DFT results

Ac4Cu4O4SeS3 (space group I4mm, no. 107) / hybrid DFT (HSE06) / volume: 18.5 Å³/atom
In4N3As(11-20) surface (space group P3m1, no. 156), 7.3 Å thin film / N12 (remark: doubtful: it includes the strain energy of another functional's geometry) / surface energy: 0.59 J/m2
TaV2Ru (space group F-43m, no. 216), neutral vanadium vacancy (Vac_{V}) (next to 4 Ta and 4 V), calculated in a cell of 32 atoms / HISS / density of states within about 0.4 eV of the Fermi level: 0.634 states/eV per atom
Ir4Rh5Ni(110) surface (space group P4/mmm, no. 123), 3.8 Å thin film / hybrid DFT (HSE06) / density of states within about 0.2 eV of the Fermi level: 0.542 states/eV per atom / spin polarisation near the Fermi level: 6.78 % / largest spin moment on one atom: 1.440 μB
La2PAs(110) surface (space group P4/mmm, no. 123), 6.0 Å thin film / hybrid DFT (HSE06) (remark: doubtful: this k-mesh is coarse for a metal) / ionization energy: 3.87 eV
Ti3Ru8Al5 (space group I4mm, no. 107), neutral Ru vacancy (VRu) (site 4 of 4), 32-atom cell, μ_i = μ_i(pure element) / optPBE-vdW (remark: doubtful: it includes the strain energy of another functional's geometry) / formation energy: 1.74 eV
CsH4AlO2F4 (space group C2/c, no. 15), neutral Al interstitial (Al_{i}), calculated in a cell of 24 atoms / HSE12 (remark: doubtful: differences from other cells or methods may come from unequal k-meshes, smearings or other settings) / largest spin moment on one atom: 0.244 μB
Mn4Fe3Ni5 (space group Cm, no. 8), Pd substitutional on Ni (PdNi) (site 5 of 5), site fraction 1/15 / DFT (PBEsol) (remark: not the ground state; doubtful) / density of states within about 0.4 eV of the Fermi level: 1.277 states/eV per atom / spin polarisation near the Fermi level: -7.70 % / net spin moment of the cell: 19.81 μB / largest spin moment on one atom: 2.139 μB
AuAg2In (space group I-4m2, no. 119) / OFR2 / density of states within about 0.4 eV of the Fermi level: 0.301 states/eV per atom
Ba2ZnIn (space group Fm-3m) / DFT (PBEsol) / formation energy: -0.28 eV/atom
Sr2TaO4(100) surface (space group I4/mmm, no. 139), 10.0 Å thin film / DFT (PBEsol) / density of states within about 0.2 eV of the Fermi level: 0.383 states/eV per atom
CrPO5 (space group P4/n, no. 85), nanosheet, 1-layer-thick film / optPBE-vdW / net magnetic moment: 0.14 μB/atom
Mg3SeTe2 (space group Cc, no. 9) / BLYP / computed band gap: 2.39 eV
Sc3HfCu2 (space group P4/mmm, no. 123) / DFT (r2SCAN) / lattice constant a: 3.218 Å / lattice constant c: 11.03 Å
MgZnGa4O8 (space group C2/m), neutral Ga vacancy (6-fold site), 28-atom cell / DFT (PBEsol) / net spin moment of the cell: 3 μB / largest spin moment on one atom: 0.416 μB
MoMn2Si (space group C2/m, no. 12) / hybrid DFT (HSE06) / bulk modulus: 285 GPa
HfTiNi2, film, in (11-20) orientation,, ≈8-Å-thick layer with the outermost Ni substituted by Co, indices in the ordered crystal's lattice basis / DFT (PBEsol) / mean distance to the nearest neighbour: 2.394 Å / height between the outermost atoms: 6.175 Å / distance from a replaced site to the nearest atom of the rest of the film: 2.357 Å
HfSn2GeO8 (space group Cm, no. 8), neutral Hf antisite on the Sn site (HfSn) (site 1 of 2), calculated in a cell of 36 atoms / hybrid DFT (HSE06) / mean outward shift of the defect site's first shell of neighbours: 0.018 Å / largest shift of a host atom: 0.045 Å
DyAgPb(10-10) surface (space group P6_3mc, no. 186), 4.1 Å thin film / DFT (r2SCAN) / density of states within about 0.2 eV of the Fermi level: 1.506 states/eV per atom / spin polarisation near the Fermi level: -74.39 % / largest spin moment on one atom: 4.554 μB
K4Li2AlGaP4 (space group I222, no. 23) / DFT (LDA) / mean electron effective mass: 0.70 m_e
RuZn6 (space group Fm-3m), Cu substituting for Zn, 1 in 24 / DFT (r2SCAN) / density of states within about 0.4 eV of the Fermi level: 0.324 states/eV per atom
YbMgGe(100) surface (space group Pnma, no. 62), 3.6 Å thin film / DFT (PBEsol) / ionization energy: 2.57 eV
TlSe-type InGaTe2 (space group I4/mcm), Mn substituting for In, 1 in 8 / DFT (r2SCAN) (remark: doubtful: the cell's symmetry or starting geometry may have kept it from a lower structure) / mean distance from the doped site to its 10 nearest neighbours: 3.472 Å
Mo4Se2STe5 (space group Cm, no. 8) / r2SCAN+rVV10 / density: 7.130 g/cm³ / mean distance to the nearest neighbour: 2.586 Å / lattice constant a: 28.18 Å / lattice constant b: 3.436 Å / lattice constant c: 5.950 Å / β of the conventional cell: 101.6 °
HfZr2 (space group P6/mmm), (10-10) surface, 8.6 Å film / DFT (PBEsol) / surface energy: 2.14 J/m2
NaBH4 (space group P42/nmc), (001) surface, 11.6 Å film / WC / electron affinity: 0.93 eV
α-CaB2H8 (space group Fddd, no. 70), neutral H vacancy (VH) (site 1 of 2), calculated in a cell of 44 atoms / DFT (PBEsol) / net spin moment of the cell: 1 μB
Rb2CaCl2I2(100) surface (space group I4/mmm, no. 139), 8.0 Å thin film / optB88-vdW / electron affinity: 1.61 eV
K2N2F(010) surface (space group C2/m, no. 12), 7.6 Å thin film / rMS-RPBEl / work function: 1.07 eV
K3BiO4(110) surface (space group P-1, no. 2), 7.6 Å thin film / DFT (LDA) (remark: doubtful: it includes the strain energy of another functional's geometry) / surface energy: 0.56 J/m2
Np2Se5(001) surface (space group P4_2/nmc, no. 137), 15.5 Å thin film / DFT (r2SCAN) (remark: doubtful: the k-mesh, or the interpolation on it, may be too coarse) / largest spin moment on one atom: 3.613 μB
VSn2 (space group P6422), (0001) surface, 4.9 Å film / DFT (r2SCAN) / work function: 4.22 eV